magnesium boron nitride (Mg₃BN₃) [P6₃/mmc, no. 194], interstitial H atom (Hᵢ) by DFT (r2SCAN) => excess volume of the cell with one added H atom over the pristine cell 4.9 Å^3, change in total magnetization of the cell upon insertion of one H atom 0.00 μ_B
LiNi₂O₄ [Imma, no. 74] by r2SCAN+U => cell volume per atom 9 Å3/atom
V₃SiC [Cmcm, no. 63] by DFT (r2SCAN) => net magnetic moment μ 0.0 μB/atom
Sb₂Si₃O₉ [P6₃/m, no. 176], scheme: MBD-FI, parts: layers by HSE06 without dispersion (on r2SCAN+D4's structures) => exfoliation energy E_exf at the HSE06 level with no vdW term 14.9 meV Å⁻²
Hg8Zn3ReTe12 [P1] by r2SCAN+rVV10 => rigidity modulus 14 GPa, Young modulus 37 GPa
ScRhSb [Pnma], (201) surface, slab: large by RPBE => nitrogen adsorption energy calculated with the RPBE functional -1.51 eV, oxygen adsorption energy calculated with the RPBE functional -2.35 eV, DFT-RPBE ΔΔE_ads(N − O) 0.841 eV
rutile SnO2 [P42/mnm] by DFT (r2SCAN) => elongation of the equilibrium crystal shape 1.3, flatness of the Wulff polyhedron 1, largest {hkl} Wulff area fraction 34 %, average surface energy of the equilibrium crystal shape 1.56 J/m^2, 5 nm particle formation energy -1.718 eV per atom, sphericity Ψ of the equilibrium particle shape 0.933
Mn₂Si [I4/mmm, no. 139] by DFT (r2SCAN) => cell volume per atom 12 Å3/atom